Calculated properties

When CuPt (space group P-6m2, #187) is calculated with DFT (PBEsol), the density is 15.97 g/cm³, the lattice constant a is 2.689 Å, the lattice constant c is 4.294 Å and the mean distance from the Cu site to its 12 nearest neighbours is 2.669 Å. In experiments on CuPt (rhombohedral mineral, R-3m), the density is 15.63 g/cm³ (calculated from X-ray cell).